Simulation summary

According to r2SCAN+rVV10, tetragonal TiAl3 (101) on tetragonal CuGaTe2 (110) has a shortest distance across the interface of 2.38 Å and an interface dipole potential of 0.133 eV.
At the r2SCAN+rVV10 level, cubic Au (110) on cubic ZnSe2 (110), fit 4 shows a shortest distance across the interface of 2.41 Å and an interface dipole potential of 0.178 eV.
At the r2SCAN+rVV10 level, cubic ZrIr3 (110) on cubic LaAlO3 (110) shows a shortest distance across the interface of 2.05 Å and an interface dipole potential of 0.190 eV.
According to r2SCAN+rVV10, cubic Ag (111) on orthorhombic ZnO2H2 (001) has a shortest distance across the interface of 2.24 Å and an interface dipole potential of -0.992 eV.
At the r2SCAN+rVV10 level, hexagonal Ti3SiC2 (0001) on monoclinic La2SiO5 (010) shows a shortest distance across the interface of 1.95 Å and an interface dipole potential of 2.99 eV.
At the r2SCAN+rVV10 level, tetragonal FePd (101) on tetragonal GeO2 (101) shows a shortest distance across the interface of 1.92 Å and an interface dipole potential of -0.941 eV.
According to r2SCAN+rVV10, cubic Ti3AlN (100) on rhombohedral RbErS2 (0001), fit 2 has a shortest distance across the interface of 3.16 Å and an interface dipole potential of 2.03 eV.
According to r2SCAN+rVV10, cubic Ag (110) on orthorhombic BaPdS2 (110) has a shortest distance across the interface of 2.44 Å and an interface dipole potential of 1.24 eV.
At the r2SCAN+rVV10 level, Im-3m Nb(110) on Pmn21 Cu2ZnSiS4(010) shows a shortest distance across the interface of 2.41 Å and an interface dipole potential of 0.0813 eV.
At the r2SCAN+rVV10 level, orthorhombic NiSi (001) on rhombohedral Ge4As2Te7 (0001) shows a shortest distance across the interface of 2.52 Å and an interface dipole potential of 0.207 eV.
According to r2SCAN+rVV10, trigonal Ta2N (10-10) on monoclinic HfZrO4 (001) [ferroelectric hafnia (100)] has a shortest distance across the interface of 2.07 Å and an interface dipole potential of -0.157 eV.
According to r2SCAN+rVV10, I4/mmm TaNi2(001) on C2/m Al2O3(100), fit 2 has a shortest distance across the interface of 2.12 Å and an interface dipole potential of 1.78 eV.
According to r2SCAN+rVV10, hexagonal WN (10-12) on tetragonal Pb2ZrTiO6 (110) [perovskite (100)] has a shortest distance across the interface of 1.93 Å and an interface dipole potential of 1.36 eV.
According to r2SCAN+rVV10, Fm-3m Al(110) on Pnma Sr3SiO(100) has a shortest distance across the interface of 2.44 Å and an interface dipole potential of 2.26 eV.
According to r2SCAN+rVV10, cubic ZrN (100) on orthorhombic ZrO2 (100) has a shortest distance across the interface of 2.09 Å and an interface dipole potential of -1.87 eV.
According to r2SCAN+rVV10, P63/mmc C(0001) on Fm-3m Rb2Te(111) has a shortest distance across the interface of 3.23 Å and an interface dipole potential of 0.761 eV.